DFT results

DFT-r2SCAN run on LN (#161), cleavage along the (10-10) plane, LiNbO3-type structure, a corrugated cut whose sides interlock by 0.24 Å, with O outermost on one side and Li and O on the other finished: number of broken bonds per unit area = 25.2 per nm², longitudinal stiffness coefficient C_nnnn along the plane normal n = 210 GPa